Calculated properties

Within hybrid DFT (HSE06), a (11-20)-oriented surface of ZnReF<sub>6</sub> (R-3) (t<sub>film</sub> = 5.2 Å) is found to have an ionization energy of 7.3 eV.
Within MS-B86bl, a (010)-oriented surface of ordered Mg<sub>0.5</sub>Cd<sub>0.5</sub>Te (C2/m) (t<sub>film</sub> = 8.4 Å) is found to have an ionization energy of 4.8 eV.
Within N12, a (11-20)-oriented surface of ordered Ga<sub>0.5</sub>Al<sub>0.5</sub>Bi (R3m) (t<sub>film</sub> = 4.5 Å) is found to have an ionization energy of 4.2 eV.
A sheet of InSbSe3 (P3m1) (3 layers) was studied in vdW-DF-cx (remark: doubtful), where its ionization energy equals 4.7 eV.
A two-dimensional crystal of Al<sub>2</sub>Se<sub>5</sub> (C2/m) (layer count 1) was studied in TASK, where its ionization energy equals 5.6 eV.
Within DFT (r2SCAN), a neutral Zr-on-Ti antisite defect in a sheet of ordered Zr<sub>0.25</sub>Ti<sub>0.75</sub>Se<sub>2</sub> (36 atoms per supercell) is found to have an ionization energy of 5.5 eV.
A (010)-oriented surface of Rb<sub>2</sub>TiBr<sub>4</sub>I<sub>2</sub> (C2/m) (t<sub>film</sub> = 7.5 Å) was studied in hybrid DFT (HSE06), where its ionization energy equals 6.8 eV.
A (110)-oriented surface of strontium diphosphate (C2/m) (t<sub>film</sub> = 11.4 Å) was studied in vdW-DF-C09, where its ionization energy equals 5.1 eV.